According to a fit to the RPA's screening (on r²SCAN's bands), CaN6 (I422) has an inverse range of the screening of 1.38 Å⁻¹. At the r²SCAN+D4 level, Hg7Al2Br8 (P-1) shows a density of 6.37 g/cm³ and an energy above competing phases of 18 meV/atom. At the r²SCAN+U level, BaCoO5Y2 (Immm) shows a formation energy of -3.14 eV/atom. According to r²SCAN+rVV10, CdNa2Se4Sn (I-4) has a density of 4.17 g/cm³, an energy above competing phases of 34 meV/atom and a cohesive energy of 3.09 eV/atom. According to DFT-HSE06, CrK2O6Re (Fm-3m) has a formation energy of -1.84 eV/atom. According to HSE06+D3, Cs2F4O2W (Cm) has a calculated band gap of 6.00 eV. At the DFT-PBE level, IK (Fm-3m) shows a density of 2.98 g/cm³, an energy above competing phases of -994 meV/atom and a cohesive energy of 2.59 eV/atom. When IK (Fm-3m) is measured, the density is 3.13 g/cm³ (B1) and the cohesive energy is 125.1 kcal/mol. According to DFT-r2SCAN, isokite (CaFMgO4P) has a calculated band gap of 6.61 eV.